Calculated properties

Q: What does HSE06 give for interstitial C near the interface of SiO2 on 4H-SiC(1-100) (1.0 Å into the amorphous SiO2 from interface 2, bonded to 1 C + 3 Si at charge +2, bonded to 1 C + 2 Si at charge -2) (remark: one site in one model; includes a wider rearrangement of the stack; the defect moves or rebonds away from this site; not converged with the cell's size; its depth differs with its charge; this method missed its lab check)?
A: The effective correlation energy U_eff at charge state +1 is -0.40 eV and the effective correlation energy U_eff at charge state -1 is -0.21 eV.

Q: What does r2SCAN give for O-substituted InN (P63mc, N-site dopant fraction 6.25%, dopant concentration 2.0×10²¹ cm⁻³) (periodic charge-neutral doping, pristine r2SCAN lattice constants, SOC not included) (remark: the same calculation in HSE06 missed its lab check)?
A: The optical band gap widening (undoped host, same electron concentration, jellium background) is 2.300 eV, the optical mass of the pristine host at the same free-electron density with compensating jellium is 0.577 m_0 and the unscreened free-carrier plasma energy of the undoped crystal with as many electrons and a uniform neutralising background is 2.19 eV.

Q: What does ωB97X-D3(BJ) give for gaseous MgCl(NiPr2)⁺ (doublet, cation of: chloro(diisopropylamido)magnesium)?
A: The Hirshfeld partial charge on magnesium is 0.71 e, the Hirshfeld partial charge on chlorine is -0.31 e, the q_Hirsh(NiPr₂) is 0.60 e, the Hirshfeld atomic spin population of magnesium is 0.03, the Hirshfeld atomic spin population of chlorine is 0.00 and the summed Hirshfeld spin population over the diisopropylamido ligand atoms is 0.97.

Task: estimate the RPBE//r²SCAN+rVV10 result for the reaction O-H* + Ta(NMe2)5 → O-Ta(NMe2)4* + HNMe2 (first ligand exchange) on hydroxylated monoclinic HfO2(-111), with 2.3 terminal OH, 2.3 bridging OH and 2.3 H2O per nm² (1.31 nm² cell) (remark: r2SCAN+rVV10 missed its lab check on barriers).
Answer: barrier height referenced to the adsorbed state 1.18 eV, ΔETS with reactants at infinite separation as reference 2.07 eV and reverse barrier height with respect to the products in their adsorbed state 0.71 eV

Task: estimate the RPBE result for diffusion of the pair of substitutional S and a vacancy on Sc sites along the Σ5 (310)[001] symmetric tilt grain boundary in L12 Al3Sc (remark: not checked against measurements).
Answer: segregation energy referenced to the identical defect in bulk Al3Sc (negative values favor segregation) -1.55 eV

Q: What does TASK give for Ge on Si's site near the interface of SiO2 on Si0.75Ge0.25(110) strained to Si (within a-SiO2, 0.6 Å beyond interface 1, first shell of 4 O) (remark: one site in one model; shallow levels aren't counted)?
A: The equilibrium defect charge state across the full band gap of Si0.75Ge0.25 is 0.00 e.

Q: What does ωB97M-V//r²SCAN+rVV10 give for NH2/GaAs(110)-(OH,H) with one OH on every top Ga and one H on every top As (molecular adsorption, coverage 0.74 nm⁻²) (remark: not checked against measurements; the surface is metastable, as it has a lower form; at best metastable, as a reacted form is lower in r2SCAN+rVV10; a bond of the surface opens)?
A: The electronic adsorption energy ΔE_ads, exothermic negative is -0.98 eV.

Q: What does r2SCAN give for the Si_2Ge≡Ge• dangling bond with added Cl, near the SiO2/relaxed Si0.25Ge0.75(001) interface (located in Si0.25Ge0.75, interface 1 at a distance of 1.4 Å) (remark: one site in one model; shallow levels aren't counted; a lower structure may be missing)?
A: The equilibrium defect charge state across the full band gap of Si0.25Ge0.75 is 0.00 e.